{"formula": "Al4FeV3Mn8", "sg": "Pm-3m", "xc": "PBEsol", "remark": "doubtful", "volume [Å3/atom]": 11.7}
{"formula": "HfPd6Ge4", "sg": "P-6m2", "xc": "HSE06", "volume [Å3/atom]": 15.8}
{"formula": "Ti2NbHfO8", "sg": "Cmmm", "xc": "SevenNet-l3i5 (machine-learned potential)", "volume [Å3/atom]": 11.6}
{"formula": "RuHfSi", "sg": "Pnma", "xc": "PET-OMAD-S (machine-learned potential)", "volume [Å3/atom]": 15.5}
{"formula": "Ge4Sn5SiC6", "sg": "Cm", "xc": "r²SCAN", "volume [Å3/atom]": 17.0}
{"formula": "TaTi2Ge2", "sg": "P4/mbm", "xc": "r²SCAN", "volume [Å3/atom]": 16.0}
{"formula": "Ag3Ga", "sg": "Pm-3m", "xc": "PBEsol", "volume [Å3/atom]": 16.4}
{"formula": "ThSe2Cl2", "sg": "C2/m", "xc": "rVV10", "volume [Å3/atom]": 29.6}
{"formula": "CuAgLa2", "sg": "Pmc21", "xc": "MACE-MPA-0 (machine-learned potential)", "volume [Å3/atom]": 26.9}
{"formula": "Sb2ScAlO6", "sg": "R3m", "xc": "OFR2", "volume [Å3/atom]": 12.9}
{"formula": "Sn2CaSr3O8", "sg": "Amm2", "xc": "PBEsol", "volume [Å3/atom]": 14.5}
{"formula": "RuSn4", "sg": "Ccce", "xc": "PBEsol", "volume [Å3/atom]": 22.7}
{"formula": "Al2In3Ti3", "sg": "P-62m", "xc": "PET-OMat-S (machine-learned potential)", "volume [Å3/atom]": 18.8}
{"formula": "HfMgSb", "sg": "P4/nmm", "xc": "PET-MAD-S 1.6 (machine-learned potential)", "volume [Å3/atom]": 22.7}
{"formula": "P4N6O", "sg": "Pnnm", "xc": "r²SCAN", "volume [Å3/atom]": 13.0}
{"formula": "WVGe4", "sg": "P4/mmm", "xc": "SevenNet-l3i5 (machine-learned potential)", "volume [Å3/atom]": 15.1}